When Al0.375Ga0.625As/Al0.75Ga0.25As0.9375P0.0625 on GaAs(001) is calculated with HSE06 + SOC, the Ec(Al0.75Ga0.25As0.9375P0.0625) - Ec(Al0.375Ga0.625As) is -0.093 eV, the Ev(Al0.375Ga0.625As) - Ev(Al0.75Ga0.25As0.9375P0.0625) is 0.249 eV, the calculated bandgap of Al0.375Ga0.625As is 1.812 eV and the calculated bandgap of Al0.75Ga0.25As0.9375P0.0625 is 1.969 eV.